Simulation summary

Si/Rh(111), 1.8 Si/nm², most stable site; rev-vdW-DF2; signed vertical distance of Si above the clean slab's top atoms: 1.69 Å; shortest Si–Rh distance: 2.32 Å; net charge on silicon (Bader partitioning): 0.80 e